{"formula": "β-Si₃N₄(0001) with surface group densities of 6.0 nm⁻² (OH) and 6.0 nm⁻² (NH)", "case": "MoCl5 adsorbed on a full inhibitor layer of bis(dimethylamino)dimethylsilane (bound by SiMe2(NMe2)2 + H* → SiC4H12N* + C2H7N; 2.0 per nm²), 1.50 nm² surface unit cell", "xc": "transition-state theory on r2SCAN+rVV10", "remark": "not checked against measurements; the slab has a lower form; with estimated vibrations", "kB T² d ln k_des/dT for molecular desorption at 400 °C [eV]": 0.51, "log10 of the pre-exponential factor for molecular desorption in s⁻¹ at 400 °C": 16.5, "log10(k_des/s⁻¹) for molecular desorption at 250 °C": 11.6, "log10(k_des/s⁻¹) for molecular desorption at 400 °C": 12.7}
{"formula": "Si(110), with one H on each top Si atom", "case": "reaction RuCp2 → Ru(C5H5)* + C5H5* (opening one of the surface's Si-Si bonds; RuCp2 = bis(cyclopentadienyl)ruthenium), 1.25 nm² cell", "xc": "HSE06-D3(BJ)//r2SCAN+rVV10", "remark": "r2SCAN+rVV10 missed its lab check on barriers; from a constrained structure, not a true saddle", "reaction barrier from the adsorbed state [eV]": 3.41, "energy of the transition state with respect to the separated reactants [eV]": 2.89}
{"formula": "amorphous WO3 with 4.1 OH per nm² (a model of tungsten's native oxide)", "case": "reaction [C4H9O3P]H* + Ru(EtCp)2 → [C4H9O3P]Ru(EtCp)* + EtCpH (Ru(EtCp)2 = bis(ethylcyclopentadienyl)ruthenium) at a full inhibitor layer of butylphosphonic acid (bound by BuPO3H2 + OH* → PC4H10O3* + H2O; 1.4 per nm²), 1.46 nm² cell", "xc": "HSE06-D3(BJ)//r2SCAN+rVV10", "remark": "not checked against measurements; an electron may have moved between the precursor and the surface; its electronic state is in doubt; may be too low, as electrons probably enter the slab's coarsely sampled conduction band; one patch of a glass that a learned potential made", "energy of the transition state with respect to the separated reactants [eV]": 1.97, "reaction barrier from the adsorbed state [eV]": 3.00}
{"formula": "Si0.5Ge0.5(100), with OH on each dimer's Si and H on its Ge, on alternate sides of the row", "case": "reaction O-H* + Ru(tmm)(CO)3 → O-Ru(CO)3(tmm·H)* (Ru(tmm)(CO)3 = tricarbonyl(trimethylenemethane)ruthenium), 1.22 nm² cell, gas at 10 Pa", "xc": "transition-state theory on optB88-vdW//r2SCAN+rVV10", "remark": "r2SCAN+rVV10 missed its lab check on sticking probabilities; a lower path may exist; one random arrangement of the alloy; the product can fall back, so it assumes a further step that takes 1 s; the saddle covers only part of the step; the saddle may be that of another motion", "log10 of the net rate per site in s⁻¹ at 150 °C, ignoring competing reactions": -5.7, "log10 of the net rate per site in s⁻¹ at 250 °C, ignoring competing reactions": -7.3, "log10 of the net rate per site in s⁻¹ at 350 °C, ignoring competing reactions": -8.5, "log10 of the net rate per site in s⁻¹ at 450 °C, ignoring competing reactions": -9.3}
{"formula": "H/O/TiN(111) with a full O layer on the next-layer N sites and an H:O ratio of 1:3, H sitting on O", "case": "reaction O-H* + Hf(OiPr)4 → O-Hf(OiPr)3* + iPrOH (Hf(OiPr)4 = tetraisopropoxohafnium), 1.62 nm² surface unit cell", "xc": "optB88-vdW//r2SCAN+rVV10", "remark": "r2SCAN+rVV10 missed its lab check on barriers; a lower path may exist", "reaction barrier from the adsorbed state [eV]": 0.12, "energy of the transition state with respect to the separated reactants [eV]": -2.84}
{"formula": "bare NiAl(110) versus amorphous SiO₂ with 4.1 OH per nm²", "case": "initial uptake of tetrakis(ethylmethylamido)hafnium with no inhibitor, precursor gas at 10 Pa", "xc": "transition-state theory on rev-vdW-DF2//r2SCAN+rVV10 (no better than guessing on published processes)", "remark": "this method missed its lab check on sticking probabilities; first steps on ideal surfaces, not a film's selectivity; one patch of a glass that a learned potential made; the slab has a lower form; this approach missed its lab check on selectivity; uptake on NiAl(110) may be too high; uptake on SiO2 may be too high", "log10 of the uptake rate ratio, NiAl(110) versus SiO₂, 150 °C": 0.0, "log10 of the uptake rate ratio, NiAl(110) versus SiO₂, 250 °C": 0.0, "log10 of the uptake rate ratio, NiAl(110) versus SiO₂, 350 °C": -0.7}
{"formula": "O-precovered Ru(0001) (θ = 0.25 ML, hcp hollows, 2×2 structure)", "case": "bis(ethylcyclopentadienyl)ruthenium adsorbed on a full inhibitor layer of (dimethylamino)trimethylsilane (bound by SiMe3(NMe2) → SiC3H9* + C2H6N*; 1.1 per nm²), 1.76 nm² supercell, gas pressure 10 Pa", "xc": "transition-state theory on rev-vdW-DF2//r2SCAN+rVV10", "remark": "not checked against measurements; with estimated vibrations", "log10(θ) at adsorption-desorption equilibrium for the intact molecule, 250 °C, reactions ignored": -7.2}
{"formula": "wurtzite CoO(0001) with 5.7 bridging OH per nm² (a model of native cobalt oxide)", "case": "reaction Ru(EtCp)2 → C14H17Ru* + H* (by C-H scission, and then H2O leaves to the gas; Ru(EtCp)2 = bis(ethylcyclopentadienyl)ruthenium) at a full inhibitor layer of (dimethylamino)trimethylsilane (bound by SiMe3(NMe2) + H* → SiC3H9* + C2H7N; 2.8 per nm²), less one molecule per cell,, 1.40 nm² surface unit cell", "xc": "r2SCAN+rVV10", "remark": "not checked against measurements", "energy of the transition state with respect to the separated reactants [eV]": -0.21, "reaction barrier from the adsorbed state [eV]": 0.81, "ETS(inhibited) − ETS(uninhibited), each at its best site [eV]": -0.31, "reaction energy with the products still adsorbed, referenced to the separated reactants [eV]": -0.38, "reaction energy between isolated reactants and isolated products [eV]": 0.41}